Computed values

Within DFT (PBE), ordered In$_{0.5}$Al$_{0.5}$N (P3m1) is found to have a ρ of 5.318 g/cm³, a nearest-neighbor distance averaged over all atoms of 1.967 Å, a lattice parameter a of 3.336 Å, a c-axis lattice parameter of 5.500 Å and an average nearest-neighbor distance at the 4-coordinate N site of 2.054 Å.
GaZn (P$\bar{6}$m2) was studied in DFT (PBEsol), where its ρ equals 6.920 g/cm³, its nearest-neighbor distance averaged over all atoms equals 2.725 Å, its lattice parameter a equals 2.725 Å, its c-axis lattice parameter equals 5.040 Å and its average nearest-neighbor distance at the 12-coordinate Ga site equals 2.848 Å.